DFT results

Compound; Space group; Case; Theory; Remark; Direction-averaged hole mass m_h (harmonic mean) [mₑ]
ordered ScIn0.5Ga0.5O3; R3; +1.5% biaxial strain parallel to (0001), zero out-of-plane strain; DFT-PBE; doubtful; 2.936